PET-OMat-S (machine-learned potential) run on Pt3Ni7 [Amm2] finished: G_Hill = 82.86 GPa, Hill-averaged Young's modulus = 219.4 GPa, Hill-averaged Poisson ratio = 0.324, vL (polycrystal) = 4.877 km/s, S-wave velocity of the polycrystalline material = 2.488 km/s, θD from the mean sound velocity = 359.0 K
PET-MAD-S 1.6 (machine-learned potential) run on HfTiNbPb [P4mm] finished: G_Hill = 36.84 GPa, Hill-averaged Young's modulus = 99.04 GPa, C11 = 135.6 GPa, C12 = 112.5 GPa, C13 = 74.31 GPa, C33 = 161.1 GPa
DFT (PBEsol) run on SnGe2O6 [P-31m] finished: G_Hill = 114.8 GPa, Hill-averaged Young's modulus = 291.8 GPa, C11 = 386.9 GPa, C12 = 156.9 GPa, C13 = 135.7 GPa
PET-OMat-S (machine-learned potential) run on LaAu2PdGa2 [P-3m1] finished: G_Hill = 21.24 GPa, Hill-averaged Young's modulus = 59.03 GPa, C11 = 137.6 GPa, C12 = 87.15 GPa, C13 = 69.75 GPa, C33 = 96.60 GPa
SevenNet-0 (machine-learned potential) run on V2Mo [P6_3/mmc] finished: G_Hill = 25.86 GPa, Hill-averaged Young's modulus = 74.64 GPa, C11 = 242.0 GPa, C12 = 201.4 GPa, C13 = 206.7 GPa, C33 = 258.7 GPa
Stillinger-Weber (force field) run on Zn3Hg3S4Te2 [P3m1] finished: G_Hill = 24.18 GPa, Hill-averaged Young's modulus = 66.10 GPa, C11 = 123.7 GPa, C12 = 71.08 GPa, C13 = 62.72 GPa, C33 = 107.9 GPa
SevenNet-0 (machine-learned potential) run on Ba4SrCaN2Bi2 [Cmmm] finished: G_Hill = 19.57 GPa, Hill-averaged Young's modulus = 50.69 GPa, Hill-averaged Poisson ratio = 0.295, vL (polycrystal) = 3.440 km/s, S-wave velocity of the polycrystalline material = 1.855 km/s, θD from the mean sound velocity = 192.6 K
DFT (r2SCAN) run on LaLuCu2O4 [P-3m1] finished: G_Hill = 29.59 GPa, Hill-averaged Young's modulus = 82.02 GPa, C11 = 169.5 GPa, C12 = 71.09 GPa, C13 = 92.82 GPa